{"compound": "KSnFI2", "space_group": "P21/m", "system": "+3% biaxial strain in the (001) plane, other dimensions held", "method": "rVV10", "lowest optical phonon frequency at Γ (imaginary shown as negative) [cm^-1]": 26.96}
{"compound": "stannite-type copper cadmium tin selenide", "method": "vdW-DF-cx", "lowest optical phonon frequency at Γ (imaginary shown as negative) [cm^-1]": 39.77}